DFT-HSE06 gives Ba on Hf's site next to Ti on Hf's site in monoclinic HfO2 (P21/c) (charge -1, spin 1/2, about C1 symmetry, nucleus: Ba with 8 O at 2.37 to 3.14 Å, part of the defect, 4.39 Å from the atom with the most spin) (remark: this charge is never the stable one) a quadrupole coupling eQVzz/h of ¹³⁷Ba of -115 MHz, a field-gradient asymmetry η of 0.65, a net spin on the atom (in its Voronoi cell) of 0.012 electrons, a net s spin on the atom (in its PAW sphere) of 0.001 electrons, a net p spin on the atom (in its PAW sphere) of 0.008 electrons and a net d spin on the atom (in its PAW sphere) of 0.004 electrons.